DFT results

Formula  Space group  Functional  Formation energy per atom [eV/atom]  measured
La2Pd9Zn2Al6  R-3m, No. 166  GGA-PBE  -0.78  -
SrAgGe  R32, No. 155  r2SCAN meta-GGA  -0.49  -
monoclinic vanadium(III) oxide  -  r2SCAN+U+rVV10  -2.52  V2O3 (R-3c): formation enthalpy -1228 kJ/mol (298 K)
CoMn2Fe3O8  Cm  r2SCAN meta-GGA  -1.74  -
ordered AlAs0.25P0.75  I-42m, No. 121  HSEsol  -0.68  -
NbFe6Au2Ge4  P6/mmm  r2SCAN meta-GGA  -0.03  -
CaAuIn2  Cmcm, No. 63  GGA-PBE  -0.54  -
LiIn3W5O20  Pc  r2SCAN meta-GGA  -2.22  -
Ge(TeO3)2  P21  GGA-PBE  -1.16  -
CsAu2F7  Ccce  r2SCAN meta-GGA  -1.56  -
SrCa2SnS4  P4/mmm, No. 123  r2SCAN meta-GGA  -1.93  -
silver sulphide  Fd-3m, No. 227  r2SCAN+rVV10  -0.10  Ag2S (α, orthorhombic, P21/c): formation enthalpy -32.6 kJ/mol (298 K)
BaMgZn4P4  P-3m1, No. 164  r2SCAN meta-GGA  -0.63  -
Pt5Cu4As  P-1, No. 2  r2SCAN meta-GGA  -0.20  -
DyOI  P4/nmm  GGA-PBE  -2.73  -
cesium tetrafluoromanganate(II)  P2_1/m, No. 11  GGA-PBE  -2.53  -
K2PtSiS4  I4/mcm, No. 140  r2SCAN meta-GGA  -1.08  -
MgZr3Sb5  P6_3/mcm, No. 193  r2SCAN meta-GGA  -0.45  -
Cs2SiP2  Ibam, No. 72  HSEsol  -0.57  -
LaRu5As3  Cmcm, No. 63  r2SCAN meta-GGA  -0.40  -
Mn2FeReO6  P1, No. 1  r2SCAN+U  -1.82  -
CsNb3S6  P-62m, No. 189  r2SCAN+rVV10  -1.41  -
Li5CSe2  C2/m, No. 12  r2SCAN meta-GGA  -1.08  -
Cu2AlBS4  Pmn2_1, No. 31  r2SCAN meta-GGA  -0.68  -